SbAsTe<sub>3</sub> (#12) by BEEF-vdW => bulk modulus 22 GPa
RbRhS<sub>2</sub> (#160), at the lattice parameters of CsRhS<sub>2</sub> by DFT (PBEsol) => bulk modulus 54 GPa
CsCaBi (#129), pressurized to 3 GPa by SG4 => bulk modulus 29 GPa
TiRhCu<sub>4</sub> (#216) by SevenNet-l3i5 (machine-learned potential) => bulk modulus 193 GPa
Nb<sub>5</sub>Fe (#12) by SevenNet-l3i5 (machine-learned potential) => bulk modulus 178 GPa
SrPbHgO2Cl2 (Cm), on the lattice of BaPbHgO2Cl2 by r2SCAN meta-GGA => bulk modulus 25 GPa
NaPuCO5 (P63/mmc) by r2SCAN meta-GGA => bulk modulus 49 GPa
Ta<sub>3</sub>Al (#123) by N12 => bulk modulus 193 GPa
LuTi<sub>3</sub>N<sub>4</sub> (#194) by MACE-MPA-0 (machine-learned potential) => bulk modulus 252 GPa
V<sub>2</sub>MoC<sub>2</sub> (#36) by SevenNet-l3i5 (machine-learned potential) => bulk modulus 254 GPa
Cr2Ta2C3 (C2/m) by MACE-MPA-0 (machine-learned potential) => bulk modulus 256 GPa
Cd2NiC10N4O8H14Cl4 (P-1) by DFT (PBEsol) => bulk modulus 21 GPa
CrTa<sub>4</sub>NbGe<sub>6</sub> (#10) by DFT (PBEsol) => bulk modulus 147 GPa
FePtAs<sub>6</sub> (#12) by PET-OMat-S (machine-learned potential) => bulk modulus 116 GPa
Mg<sub>2</sub>Fe<sub>3</sub>Ge (#166) by PET-OMat-S (machine-learned potential) => bulk modulus 97 GPa
Se (Pm-3m) by vdW-DF2 => bulk modulus 53 GPa; vs experiment: Se (hexagonal, P3121): bulk modulus = 9.1 GPa (298 K)